Crystal  Symmetry  Case  Theory  Remark  Result
tetragonal Sc5ZrIn4  P4/mmm, #123  -  HSE12s  -  computed energy band gap 0.0 eV
Li2BaSrBi2  P-3m1  -  PBEsol  -  reciprocal of the direction-averaged inverse hole effective mass 0.100 m0; Hill shear modulus 23.79 GPa; Young's modulus (Voigt–Reuss–Hill average) 56.68 GPa; single-crystal elastic constant C11 70.66 GPa; single-crystal elastic constant C12 11.83 GPa
Bi2OS2  Cmc21  Sn substituting for Bi (3-fold site), 1 in 12  r2SCAN+rVV10  -  cell spin magnetic moment 1 μ_B; largest local magnetic moment (spin contribution) 0.129 μ_B
Pd8Au  I4/mmm  (100) surface, 12.4 Å film  EAM (force field)  -  surface formation energy 1.7 J/m^2
tetragonal La12InSn3  P4/mmm, #123  -  r²SCAN  -  cell length a 5.054 angstrom; c-axis length 20.20 angstrom
monoclinic GaAl3N3P  Cm, #8  O_i^0, 32 atoms/cell  RS-DDH  -  computed max. energy gap near EF 1.086 eV; computed energy separation between the highest filled and lowest empty states 1.086 eV
Ba2Sr2Au2O  I4/mmm  -  MACE-MPA-0 (machine-learned potential)  -  B0 29 GPa
tetragonal BaCo2Ge2  I4/mmm, #139  -  PBEsol  -  DOS within ~0.4 eV of EF 0.534 states/eV per atom
monoclinic Y2Pt6P  C2/m, #12  -  HSE06  -  DOS within ~0.4 eV of EF 0.288 states/eV per atom
LTO La2CuO4  -  S_O (6-fold site), 1 in every 16 substituted  HSE06  doubtful: it includes the strain energy of another functional's geometry  ΔE_sub 3.1 eV
trigonal InYAl2N4  P3m1, #156  Si_Al (site 1 of 2), biaxially strained by +3% in the ordered crystal's own (0001) plane, 1 out of 8  HSE06  -  computed max. energy gap near EF 2.008 eV; computed energy separation between the highest filled and lowest empty states 0.000 eV
tetragonal SrAg2GeSi  I4mm, #107  -  rev-vdW-DF2  -  DOS within ~0.2 eV of EF 0.293 states/eV per atom